| compound | theory | interfacial energy [J m⁻²] |
|---|---|---|
| V3Si on GaP(001) | r²SCAN | 0.211 |